RPBE//rev-vdW-DF2 run on HCOOH(ad) → HCOO(ad) + H(ad) on Cp/Rh(111) (Cp precoverage 1.9 × 10¹⁴ cm⁻²), supercell area of 1.57 nm² (remark: any barrier to entering the layer is left out) finished: energy of the activated complex relative to the reactant in the gas phase = 0.35 eV
RPBE//rev-vdW-DF2 run on reaction C2H6* → C2H5* + H* on Si-terminated ZrSi2(021) (axes c < a < b) (remark: the barrier may be too low, as DFT didn't follow the whole path) finished: energy of the activated complex relative to the reactant in the gas phase = 1.65 eV
RPBE//rev-vdW-DF2 run on surface reaction MoCl₄_ads → MoCl₃_ads + Cl_ads on Mo(110) with 23.2 × 10¹⁴ cm⁻² of preadsorbed B, supercell area of 1.12 nm² (remark: the barrier may be too low, as DFT didn't follow the whole path) finished: energy of the activated complex relative to the reactant in the gas phase = -1.29 eV, difference in gas-referenced transition-state energy between the covered and clean surfaces (covered − clean) = 2.15 eV
optB88-vdW//rev-vdW-DF2 run on reaction RuCp2* → Ru(cyclo[CCHCHCHCH])(Cp)* + H* on Ru(0001) precovered with 7.5 NH per nm², supercell area of 1.59 nm² (remark: the same calculation in rev-vdW-DF2 missed its lab check on clean surfaces' barriers; any barrier to entering the layer is left out) finished: energy of the activated complex relative to the reactant in the gas phase = -0.32 eV
optB88-vdW//rev-vdW-DF2 run on reaction AlH3(N(CH3)3)* → AlH3* + N(CH3)3* on Al-terminated θ-CuAl2(001) precovered with 21.9 Cu per nm², supercell area of 1.46 nm² (remark: the same calculation in rev-vdW-DF2 missed its lab check on clean surfaces' barriers; the layer has a lower arrangement that the search missed; the barrier may be far too high, as the path may not begin at the reactant's lowest pose; the surface itself rearranges; counts from the reactant's rearranged layer; the top may be too high, as its layer is in a higher form than the reactant's; the layer is metastable) finished: energy of the activated complex relative to the reactant in the gas phase = -0.97 eV, difference in gas-referenced transition-state energy between the covered and clean surfaces (covered − clean) = -0.06 eV
RPBE//rev-vdW-DF2 run on the reaction SiF3N(CH3)2* → N(CH3)2* + SiF3* on Co/Si-terminated CoSi(100) (remark: the saddle is mainly another motion than the bond's breaking) finished: energy of the activated complex relative to the reactant in the gas phase = 0.91 eV
RPBE//rev-vdW-DF2 run on step *Ir(acac)3 → *Ir(CH₃C(O)CC(CH₃)O)(acac)2 + *H on the (111) facet of iridium, acac: acetylacetonate finished: energy of the activated complex relative to the reactant in the gas phase = 2.08 eV
RPBE//rev-vdW-DF2 run on SiCl₃N(C(CH₃)(NCH(CH₃)₂))(CH(CH₃)₂)* decomposition to SiCl₃* and iPr-amd* on NiSi(111) with Ni/Si termination, iPr-amd: N,N'-diisopropylacetamidinate (remark: only an estimate, as no saddle converged) finished: energy of the activated complex relative to the reactant in the gas phase = 2.64 eV
RPBE//rev-vdW-DF2 run on reaction TiCpCl3* → TiCl3* + (Cp)* on Si-terminated C54-TiSi2(111) (remark: DFT didn't follow the whole path) finished: energy of the activated complex relative to the reactant in the gas phase = 2.10 eV
RPBE//rev-vdW-DF2 run on the reaction AlHI2* → AlI2* + H* on Al/Ir-terminated IrAl(110) finished: energy of the activated complex relative to the reactant in the gas phase = -2.21 eV
RPBE//rev-vdW-DF2 run on reaction Hacac* → acac* + H* on Al/Co-terminated CoAl(110), Hacac: acetylacetone (enol), acac: acetylacetonate finished: energy of the activated complex relative to the reactant in the gas phase = 0.58 eV
RPBE//rev-vdW-DF2 run on loss of one F atom from adsorbed SiF₂I₂ to the surface, forming SiFI₂* and F*, on Si-terminated NiSi₂(111) (remark: only an estimate, as no saddle converged) finished: energy of the activated complex relative to the reactant in the gas phase = 1.01 eV
RPBE//rev-vdW-DF2 run on loss of one Br atom from adsorbed SiBr₃CH₃ to the surface, forming SiBr₂CH₃* and Br*, on Si-terminated Mo₃Si(110) (remark: DFT didn't follow the whole path) finished: energy of the activated complex relative to the reactant in the gas phase = 0.74 eV
r2SCAN+rVV10//rev-vdW-DF2 run on reaction Ni(iPr-amd)2* → Ni(CH3CH(CH2)NC(CH3)NCH(CH3)CH3)(iPr-amd)* + H* on Al/Ni-terminated NiAl(110) precovered with 0.6 iPr-amd per nm², 1.64 nm² cell, iPr-amd: N,N'-diisopropylacetamidinate (remark: the same calculation in rev-vdW-DF2 missed its lab check on clean surfaces' barriers) finished: energy of the activated complex relative to the reactant in the gas phase = -1.02 eV
rev-vdW-DF2 run on the reaction Al(Me-amd)Cl2* → Al(Me-amd)Cl* + Cl* on Al/Sc-terminated Al3Sc(111), Me-amd: N,N'-dimethylacetamidinate (remark: this method missed its lab check; an earlier saddle may be higher; the top lies below the separated reactants or products) finished: energy of the activated complex relative to the reactant in the gas phase = -1.54 eV
RPBE//rev-vdW-DF2 run on loss of one Cl atom from adsorbed SiClF₃ to the surface, forming SiF₃* and Cl*, on Si-terminated NbSi₂(101̄2) finished: energy of the activated complex relative to the reactant in the gas phase = 0.83 eV
RPBE//rev-vdW-DF2 run on surface reaction SiCl₃I* → SiCl₃* + I* on the Si-terminated MnP-type RhSi(011) surface (axes b < a < c) (remark: only an estimate, as no saddle converged) finished: energy of the activated complex relative to the reactant in the gas phase = 0.69 eV
RPBE//rev-vdW-DF2 run on the reaction SiCl3N(CH3)2* → SiCl2N(CH3)2* + Cl* on Si-terminated CoSi2(111) finished: energy of the activated complex relative to the reactant in the gas phase = 1.69 eV
rev-vdW-DF2 run on reaction Si2H6* → 2 SiH3* on Si-terminated tetragonal MoSi2(112) precovered with 7.3 O per nm², supercell area of 1.24 nm² (remark: this method missed its lab check on clean surfaces' barriers; the layer has a lower arrangement that the search missed; the surface itself rearranges; counts from the reactant's rearranged layer; may include a further rebuilding of the surface; any barrier to entering the layer is left out; DFT didn't follow the whole path) finished: energy of the activated complex relative to the reactant in the gas phase = -0.04 eV
RPBE//rev-vdW-DF2 run on Co(0001)-mediated cleavage SiH₃N(C(CH₃)(NCH(CH₃)₂))(CH(CH₃)₂)_ads → iPr-amd_ads + SiH₃_ads, iPr-amd: N,N'-diisopropylacetamidinate (remark: the path may rise further; it probably has a faster way to split; only an estimate, as no saddle converged; further bonds break past the saddle) finished: energy of the activated complex relative to the reactant in the gas phase = 1.60 eV
rev-vdW-DF2 run on the reaction SiCl3OC(CH3)(CHC(CH3)(O))* → acac* + SiCl3* on Si-terminated PtSi(011) (axes b < a < c), acac: acetylacetonate (remark: this method missed its lab check; only an estimate, as no saddle converged) finished: energy of the activated complex relative to the reactant in the gas phase = -1.22 eV
RPBE//rev-vdW-DF2 run on cyclo[CH(CH₂CH₃)CH₂CH₂CH₂CH₂]* → cyclo[C(CH₂CH₃)CH₂CH₂CH₂CH₂]* + H* on Ni-terminated δ-Ni₂Si(100) (axes b < a < c) finished: energy of the activated complex relative to the reactant in the gas phase = 1.43 eV
RPBE//rev-vdW-DF2 run on the reaction SiClI3* → SiClI2* + I* on Si-terminated TaSi2(10-12) finished: energy of the activated complex relative to the reactant in the gas phase = 0.56 eV